DFT results

Crystal & Space group & Case & Method & Remark & Result \\
\hline
Li2TaNbO6 & Pmm2 & P substituting for O (next to 1 Nb), 1 in 18 & HSE06 & doubtful: a missing or small moment may come from starting with too little spin, or none & calculated width of the largest electronic gap close to EF 0.866 eV; calculated energy separation between the highest filled and lowest empty states 0.000 eV; total spin magnetic moment of the cell 0.000 μB; highest spin moment of any atom 0.000 μB \\
HfPdNi & I4mm & (100) surface, 8.2 Å film & PBEsol & - & surface energy per unit area 2.30 J m⁻² \\